LaIrSi3 [I4mm, no. 107], compare: mixture | LDA against the same mixture | LDA decomposition energy (compound minus competing-phase mixture): -88 meV atom⁻¹
Ti3Pt3ZnSb2 [P3m1, no. 156], compare: mixture | LDA against the same mixture | LDA decomposition energy (compound minus competing-phase mixture): 47 meV atom⁻¹
BaGdThAs3 [P3m1, no. 156], compare: mixture | LDA against the same mixture | LDA decomposition energy (compound minus competing-phase mixture): 41 meV atom⁻¹
BaCaCl4 [C2/c], compare: mixture | LDA against the same mixture | LDA decomposition energy (compound minus competing-phase mixture): 28 meV atom⁻¹
PtBe2 [Fddd, no. 70], compare: mixture | LDA against the same mixture | LDA decomposition energy (compound minus competing-phase mixture): -27 meV atom⁻¹
Ba2BiTaO6 [R-3], compare: mixture | LDA against the same mixture | LDA decomposition energy (compound minus competing-phase mixture): -3 meV atom⁻¹
SrCd2Si2 [I4/mmm, no. 139], compare: mixture | LDA against the same mixture | LDA decomposition energy (compound minus competing-phase mixture): 24 meV atom⁻¹
Rb2WSe4 [Pnma, no. 62], compare: mixture | LDA against the same mixture | LDA decomposition energy (compound minus competing-phase mixture): 8 meV atom⁻¹
FeSi-type PdAl, compare: mixture | LDA against the same mixture | LDA decomposition energy (compound minus competing-phase mixture): -99 meV atom⁻¹
ordered PtSn0.5Si0.5 [Pmmn, no. 59], compare: mixture | LDA against the same mixture | LDA decomposition energy (compound minus competing-phase mixture): 31 meV atom⁻¹
Sm3Pd3Bi4 [I-43d, no. 220], compare: mixture | LDA against the same mixture | LDA decomposition energy (compound minus competing-phase mixture): 63 meV atom⁻¹
LaCo3Ni2 [P6/mmm, no. 191], compare: mixture | LDA against the same mixture | LDA decomposition energy (compound minus competing-phase mixture): 83 meV atom⁻¹